With r2SCAN meta-GGA, we obtain for the (010) surface of IrGa2O6 in Pnnm (10.3 Å film) a mean distance to the nearest neighbour of 1.880 Å, a distance between the film's outermost nuclei of 9.466 Å and a shortest distance between two atoms of 1.823 Å. Calculations on a neutral Al vacancy (site 2 of 4) in Al6As5Sb in Pmm2 (48-atom cell) with r2SCAN meta-GGA yield a calculated widest gap near the Fermi level of 1.274 eV and a calculated gap between filled and empty levels of 0.000 eV. With optB86b-vdW, we obtain for a neutral Pt vacancy (VPt) in CuPtSb in F-43m, #216 (24-atom cell, chemical potentials of the pure elements) (remark: doubtful: it includes the strain energy of another functional's geometry) a formation energy of 0.90 eV. With DFT (PBEsol), we obtain for Ca3CuGa3Sn2 in P-62m, #189 a volume of 22.1 Å³/atom. Calculations on a neutral Pt-on-Mo antisite defect (PtMo) (site 1 of 4) in W2Mo7Pt3 in Pm, #6 (24-atom cell, chemical potentials of the pure elements) with r2SCAN meta-GGA (remark: doubtful: it includes the strain energy of another functional's geometry) yield a formation energy of -0.84 eV. Calculations on Cd2Zn2TeS3 in Cm, #8 with HSE06 hybrid DFT yield a calculated band gap of 1.28 eV. Calculations on LaNbSi3 in P63/mmc with SG4 (remark: doubtful: it includes the strain energy of another functional's geometry) yield a formation energy of -0.76 eV/atom. Calculations on a neutral Sc vacancy in ScPd5Te in P4/mmm (28-atom cell, from the pure elements) with HSE06 hybrid DFT (remark: doubtful: it includes the strain energy of another functional's geometry) yield a formation energy of 4.51 eV.